Compound & Space group & Case & Method & Result \\
\hline
ReGe2 & I4/mmm & - & GGA-PBE & longitudinal sound velocity vl (polycrystalline) 4.839 km s⁻¹; vt (polycrystal) 2.684 km s⁻¹; θD from the mean sound velocity 358.1 K \\
Na3CaLuSe4 & P-43m & - & GGA-PBE & direction-averaged hole mass mh (harmonic mean) 1.129 m0 \\
RhIrO4 & Cmmm & -2% biaxial strain in the (100) plane & PW91 & density of states N(E) averaged over approximately EF ± 0.2 eV 0.530 states/eV per atom; strain energy Es 17.58 meV/atom; mean in-plane normal stress in the tension-positive convention -13.71 GPa \\
Ni3Ru2Al3 & Pmm2 & - & GGA-PBEsol & calculated energy gap 0.00 eV \\
AuNiPdIn & P3m1 & - & GGA-PBEsol & average volume per atom 15.8 Å3/atom \\
Ta3CN2 & Amm2 & - & GGA-PBEsol & average volume per atom 11.5 Å3/atom \\
ScSb3Se3Te3 & Cm & at 2 GPa & GGA-PBE & calculated energy gap 0.43 eV \\
Pb7Si & P3m1 & - & r²SCAN & formation enthalpy 0.29 eV per atom \\
Hf4PtSi3 & Pm & +3% biaxial strain in the (001) plane & GGA-PBEsol & density of states N(E) averaged over approximately EF ± 0.2 eV 0.608 states/eV per atom \\
SnGe3SSe3 & Pm & +3% uniaxial strain along [001] & rev-vdW-DF2 & electron effective mass 0.26 m0 \\
MgZn4S5 & I-4m2 & - & MACE-MPA-0 (machine-learned potential) & bulk elastic modulus 68 GPa \\
Sr2SnZrS2O4 & I4/m & - & MACE-MPA-0 (machine-learned potential) & formation enthalpy -2.26 eV per atom \\